compound, space group, case, functional, remark, result, measured
CuBe, #221, -, r2SCAN meta-GGA, -, incompressibility 156 GPa, -
Y2InGe2, #127, -, r2SCAN meta-GGA, -, incompressibility 73 GPa, -
Ti2TcRu, #225, -, r2SCAN meta-GGA, -, rigidity modulus 99 GPa; Young modulus 258 GPa, -
Ba3Fe2TeO9, #186, -, r2SCAN+U, -, E_form -2.33 eV per atom, -
LaCoPH, #129, -, r2SCAN meta-GGA, -, E_form -0.99 eV per atom, -
Li2BeF4, R-3, -, HSE06 hybrid DFT, -, E_form -3.25 eV per atom, formation enthalpy -544.18 kcal/mol (298 K)
CsMn2Zn2As3, P4mm, -, r2SCAN+rVV10, -, E_form -0.49 eV per atom, -
beta-tellurium(IV) oxide, #61, -, r2SCAN+D4, -, E_form -1.10 eV per atom, formation enthalpy -77.1 kcal/mol (tellurite)
NaCa4Ge3, #140, -, r2SCAN meta-GGA, -, volume 27.1 Å³ per atom, -
CuCo3O6, R32, -, r2SCAN+U, -, total magnetic moment per atom 0.00 μB per atom, -
YbZnSn, P63mc, -, r2SCAN meta-GGA, -, ρ_calc 8.69 g/cm^3; formation energy with respect to competing phases -88 meV/atom; cohesive energy (E_coh) 2.86 eV per atom; electronic density of states at the Fermi level N(EF) 0.30 per eV per atom, -
Cs2PdBr4 (cesium tetrabromopalladate), #136, -, r2SCAN+rVV10, -, volume 40.0 Å³ per atom, -
Rb2KFeF5, P-421m, -, DFT (PBEsol), -, maximum magnetic moment on an individual atom 3.28 Bohr magnetons; net magnetization 0.00 T; E(lowest non-FM order) − E(FM) -18 meV per magnetic atom, -
DyGa3Ge3, R3, "temperature: 300, doping: 21", r2SCAN meta-GGA, 4f levels left out, inertial (conductivity) effective mass at 10²¹ electrons/cm³ and 300 K 0.41 mₑ; Nv*K* at room temperature for an electron density of 10²¹ cm⁻³ 4.8; two-signed Seebeck coefficient at room temperature 0 μV/K, -
double perovskite Ba2MgWO6, Fm-3m, -, G0W0@r2SCAN (with r2SCAN's spin-orbit coupling added), -, calculated G0W0+SOC direct band gap 4.81 eV; calculated difference between the direct and fundamental band gaps (G0W0+SOC) 0.07 eV, -
Sc3Hg4C, Immm, -, r2SCAN meta-GGA, -, volume 20.3 Å³ per atom, -
HgNiF5, #12, -, r2SCAN+U, -, volume 12.3 Å³ per atom, -
SrEu2Cl6, #71, -, r2SCAN meta-GGA, the magnetic order is undecided, maximum magnetic moment on an individual atom 6.91 Bohr magnetons; net magnetization 0.64 T; E(lowest non-FM order) − E(FM) 0.0 meV per magnetic atom, -
BiCuGa2Te2, #119, -, HSE06 hybrid DFT, -, calculated band gap 0.00 eV, -
LaAuZn4Si2, #123, -, r2SCAN meta-GGA, -, total magnetic moment per atom 0.00 μB per atom, -
AgGdTe2, #156, -, r2SCAN+rVV10, -, E_form -1.03 eV per atom, -
Na4SiS4 (sodium tetrathiosilicate), #215, -, r2SCAN+rVV10, -, ρ_calc 2.03 g/cm^3; formation energy with respect to competing phases 295 meV/atom; cohesive energy (E_coh) 3.38 eV per atom, -
Y3V2N6, I4/mmm, -, DFT (PBE), -, rigidity modulus 92 GPa; Young modulus 235 GPa, -
KLi3PbO4, #87, -, r2SCAN meta-GGA, -, mass loss as O2 in the first decomposition step 2.2 %, -
TcIrAl2, #225, -, r2SCAN meta-GGA, -, E_form -0.70 eV per atom, -
Cs2Se (dicesium selenide), #136, -, rev-vdW-DF2, -, E_form -0.99 eV per atom, -
MgCr2Te4, #227, -, DFT (PBE), -, maximum magnetic moment on an individual atom 3.03 Bohr magnetons; net magnetization 0.35 T; E(lowest non-FM order) − E(FM) 22 meV per magnetic atom, -
GdPd3B, #221, -, r2SCAN meta-GGA, -, ρ_calc 10.11 g/cm^3; formation energy with respect to competing phases 153 meV/atom; cohesive energy (E_coh) 5.09 eV per atom; electronic density of states at the Fermi level N(EF) 0.57 per eV per atom, -
CsNbO3, P-1, -, r2SCAN meta-GGA, -, ρ_calc 4.82 g/cm^3; formation energy with respect to competing phases 15 meV/atom; cohesive energy (E_coh) 5.85 eV per atom, -
Sr2FeRhO6, #12, -, r2SCAN+U, -, volume 12.1 Å³ per atom, -
ScZrAsTe, #186, -, r2SCAN meta-GGA, -, E_form -1.38 eV per atom, -
KGaGe2S6, #1, -, r2SCAN+rVV10, -, volume 23.5 Å³ per atom, -